cubic perovskite BaMoO3 (Pm-3m), La substituting for Ba, 1 in 8; PBEsol+DMFT; largest lasting moment of a d shell in the paramagnet: 0.649 μB; largest instantaneous moment of a d shell: 1.832 μB
Magnéli phase Ti$_4$O$_7$; PBEsol+DMFT; largest lasting moment of a d shell in the paramagnet: 0.551 μB; largest instantaneous moment of a d shell: 1.355 μB